Simulation summary

Calculations on Si_{Al} in gallium aluminum nitride GaAl7N8 (Cm) (ordered compound, not a random alloy, Wyckoff site 4b, 4 × N at d_avg = 1.89 Å) with r²SCAN with HSE06 band edges (remark: a further charge may be stable; this method missed its lab check) yield a highest stable charge q of 1 e and a lowest stable defect charge state of 0.00 e.

Calculations on the band of the antisymmetric N-C stretch of CH3 bonded to N (mixed with the rock of CH3 bonded to N; skeletal bend at Si bonded to two C, N and O; one mode per cell) at the reacting site after the step O-H* + SiMe2(NMe2)2 → O-SiMe2(NMe2)* + HNMe2 on OH-covered monoclinic HfO2(-111) (2.3 terminal OH nm⁻², 2.3 bridging OH nm⁻²) (in-plane cell area of 1.3 nm²) with r²SCAN+rVV10 (remark: the product may have lower forms) yield an avg. bond length (stretching bonds) of 1.487 Å, a Cartesian interatomic force constant along the bond of 16.4 eV/Å² and an assigned motion's contribution to the vibrational band of 47 %.

With r²SCAN, we obtain for hydrogen at the coincidence interface joining Cu(111) to bcc Ta(110) (lowest-energy interstitial configuration, solute areal density 1/(0.78 nm²), 14-to-10 surface-cell match at 10.2° rotation, Ta strained 3.1% and -2.7% to fit) (remark: not checked against measurements; an idealized interface, with no sites tried inside the Ta) an impurity segregation energy, bulk Cu interstitial site as zero (negative = exothermic segregation) of -0.78 eV.

With LDA on r²SCAN+rVV10 geometries, we obtain for a metal–ferroelectric–metal stack (P4mm BaTiO3 (001) film, TiC (001) electrodes, short-circuited) (16 cation planes thick, ending in TiO2 below and BaO above, rock-salt TiC strained to fit the film, abrupt single-domain model, polarized toward the top interface) (remark: the same calculation in HSE06 missed its lab check; the electrode is strained by up to 8.2%; a band edge may be pinned at the Fermi level) a Φ_n (P pointing away from the interface) of 0.62 eV, an electron Schottky barrier height with polarization pointing toward the interface of 0.14 eV, a Φ_p (P pointing away from the interface) of 1.15 eV and a φ_Bp at the interface where P points from the film into the electrode of 1.63 eV.